Calculated properties

We ran r2SCAN meta-GGA on orthorhombic Zr$_{2}$Rh$_{5}$As (space group Pbam, #55) and found that its permittivity at 633 nm (ε1) is 13 and its permittivity at 633 nm (ε2) is 28.
We ran r2SCAN+rVV10 on rhombohedral La$_{2}$SI$_{2}$ (space group R-3m, #166) and found that its mean Bader basin volume (La) is 23.7 Å³, its mean Bader basin volume (S) is 28.2 Å³ and its mean Bader basin volume (I) is 47.1 Å³.